First-principles data

When aqueous [In(C2H8N2)2(H2O)2]³⁺ (octahedral, singlet, ligand bound by 4 amine N; ligand, in any protonation state: ethylenediamine) is calculated with B3LYP-D4/C-PCM with 12 explicit outer waters, the average In–N(amino) bond distance is 2.266 Å, the average In–OH₂ bond length is 2.268 Å, the n$_{HB}$ donated to outer-shell waters is 11 and the total number of HBs accepted from the outer solvating waters is 2.